r²SCAN gives Rb3In3SnO8 (space group R-3m) an In NQCC (absolute value) of 162 MHz, a frequency of the uppermost In NQR line of 26.9 MHz, an electric field gradient (EFG) Vzz at tin nuclei of 6.46 ×10²¹ V/m² and an electric field gradient asymmetry η at the tin nucleus of 0.00.
r²SCAN predicts that orthorhombic LaZnAl (space group Ima2, no. 46) has a Zn NQCC (absolute value) of 6.61 MHz, a frequency of the uppermost Zn NQR line of 1.86 MHz, an electric field gradient (EFG) Vzz at aluminum nuclei of -0.70 ×10²¹ V/m², an electric field gradient asymmetry η at the aluminum nucleus of 0.38, an Al NQCC (absolute value) of 2.50 MHz and a frequency of the uppermost Al NQR line of 0.729 MHz.
r²SCAN predicts that orthorhombic Mg2Pt5In (space group Pbam, no. 55) has an In NQCC (absolute value) of 109 MHz and a frequency of the uppermost In NQR line of 16.8 MHz.
r²SCAN gives tetragonal Sr2Mn3Sb2O2 (space group I4/mmm, no. 139) a Sb NQCC (absolute value) of 17.6 MHz, a frequency of the uppermost Sb NQR line of 5.02 MHz, an electric field gradient (EFG) Vzz at oxygen nuclei of 4.30 ×10²¹ V/m², an electric field gradient asymmetry η at the oxygen nucleus of 0.49, an O NQCC (absolute value) of 2.66 MHz and a frequency of the uppermost O NQR line of 0.765 MHz.
r²SCAN gives rhombohedral Pd2CuGe4 (space group R-3m, no. 166) a Cu NQCC (absolute value) of 21.5 MHz and a frequency of the uppermost Cu NQR line of 10.8 MHz.
r2SCAN+U gives triclinic Lu2CuGe4O12 (space group P-1, no. 2) a Cu NQCC (absolute value) of 81.5 MHz and a frequency of the uppermost Cu NQR line of 40.8 MHz.
r²SCAN gives orthorhombic LaMg2GaN (space group Cmcm, no. 63) a Mg NQCC (absolute value) of 9.78 MHz, a frequency of the uppermost Mg NQR line of 2.76 MHz, an electric field gradient (EFG) Vzz at gallium nuclei of 8.95 ×10²¹ V/m², an electric field gradient asymmetry η at the gallium nucleus of 0.81, a Ga NQCC (absolute value) of 37.0 MHz and a frequency of the uppermost Ga NQR line of 20.4 MHz.
r2SCAN+U predicts that tetragonal CrTiIrO6 (space group P4_2nm, no. 102) has a Ti NQCC (absolute value) of 13.6 MHz and a frequency of the uppermost Ti NQR line of 2.90 MHz.